- rhombohedral MoW7 [R-3m], dilute Ni dopant: r2SCAN heat of solution of Ni 1.17 eV, heat of solution of Ni at saturation 1.26 eV, change of volume by one atom of Ni -3.8 Å³
- tetragonal B2FeV2 [P4/mbm], dilute Ni dopant: r2SCAN heat of solution of Ni 0.18 eV, heat of solution of Ni at saturation 0.64 eV, change of volume by one atom of Ni -0.6 Å³